Calculations on Ti₃SBr₄Cl₃ in P3 with r2SCAN+U+rVV10 shifted to the HSE06 gap yield a RI (long-wavelength limit) of 2.17, an ε∞ of 4.70, a RI at 589 nm of 2.37, an optical anisotropy Δn in the long-wavelength limit of 0.176, a birefringence value (Δn) at λ = 589 nm of 0.336 and a direct absorption onset at α = 1 μm⁻¹ of 2.42 eV.
Calculations on Gd₅As₂O₁₀Br in C2/m with r2SCAN shifted to the HSE06 gap yield a RI (long-wavelength limit) of 2.06, an ε∞ of 4.22, a RI at 589 nm of 2.10, an optical anisotropy Δn in the long-wavelength limit of 0.073, a birefringence value (Δn) at λ = 589 nm of 0.079 and a νd of 31.
Calculations on Li₂FeCr(PO₄)₂ in P2₁/m with r2SCAN+U shifted to the HSE06 gap yield a RI (long-wavelength limit) of 1.67, an ε∞ of 2.80, a RI at 589 nm of 1.69, an optical anisotropy Δn in the long-wavelength limit of 0.018, a birefringence value (Δn) at λ = 589 nm of 0.019 and a νd of 55.
With r2SCAN shifted to the HSE06 gap, we obtain for K₂LiCuF₆ in Fm3̄m a RI (long-wavelength limit) of 1.56, an ε∞ of 2.44, a RI at 589 nm of 1.59, a νd of 25, a direct absorption onset at α = 1 μm⁻¹ of 4.12 eV and a calculated absorption onset energy minus bandgap of 0.16 eV.
Calculations on KEuMnO₃ in Cmcm with r2SCAN+U shifted to the HSE06 gap yield a RI (long-wavelength limit) of 2.09, an ε∞ of 4.38, an optical anisotropy Δn in the long-wavelength limit of 0.641, a birefringence value (Δn) at λ = 589 nm of 1.643, a direct absorption onset at α = 1 μm⁻¹ of 1.74 eV and a calculated absorption onset energy minus bandgap of 0.02 eV.
With r2SCAN+U shifted to the HSE06 gap, we obtain for ZnNiTe₃O₈ in C2 a RI (long-wavelength limit) of 2.04, an ε∞ of 4.16, a RI at 589 nm of 2.10, an optical anisotropy Δn in the long-wavelength limit of 0.132, a birefringence value (Δn) at λ = 589 nm of 0.149 and a νd of 26.
Calculations on Mg30ZnCoO32 in P4/mmm with r2SCAN+U shifted to the HSE06 gap yield a RI (long-wavelength limit) of 1.70, an ε∞ of 2.90, a RI at 589 nm of 1.72, an optical anisotropy Δn in the long-wavelength limit of 0.004, a birefringence value (Δn) at λ = 589 nm of 0.005 and a νd of 65.
Calculations on Li₂Sn(OH)₆·2H₂O in P2₁/c with r2SCAN shifted to the HSE06 gap yield a RI (long-wavelength limit) of 1.55, an ε∞ of 2.40, a RI at 589 nm of 1.56, an optical anisotropy Δn in the long-wavelength limit of 0.011, a birefringence value (Δn) at λ = 589 nm of 0.012 and a νd of 65.
Calculations on CmBO3 in Pnma with r2SCAN shifted to the HSE06 gap yield a RI (long-wavelength limit) of 1.88, an ε∞ of 3.53, a RI at 589 nm of 1.90, an optical anisotropy Δn in the long-wavelength limit of 0.059, a birefringence value (Δn) at λ = 589 nm of 0.062 and a νd of 62.
With r2SCAN+rVV10 shifted to the HSE06 gap, we obtain for Cs₂IrBr₂F₄ in I4/mmm a RI (long-wavelength limit) of 1.79, an ε∞ of 3.22, a RI at 589 nm of 1.84, an optical anisotropy Δn in the long-wavelength limit of 0.280, a birefringence value (Δn) at λ = 589 nm of 0.326 and a direct absorption onset at α = 1 μm⁻¹ of 4.66 eV.
Calculations on Ca₃VN₃ in Cmcm with r2SCAN shifted to the HSE06 gap yield a RI (long-wavelength limit) of 2.68, an ε∞ of 7.16, an optical anisotropy Δn in the long-wavelength limit of 0.785, a birefringence value (Δn) at λ = 589 nm of 0.994, a direct absorption onset at α = 1 μm⁻¹ of 1.89 eV and a calculated absorption onset energy minus bandgap of 0.00 eV.
With r2SCAN+rVV10 shifted to the HSE06 gap, we obtain for BaYCuTe₂S in Cmcm a RI (long-wavelength limit) of 2.74, an ε∞ of 7.50, a RI at 589 nm of 3.08, an optical anisotropy Δn in the long-wavelength limit of 0.052, a birefringence value (Δn) at λ = 589 nm of 0.190 and a direct absorption onset at α = 1 μm⁻¹ of 1.88 eV.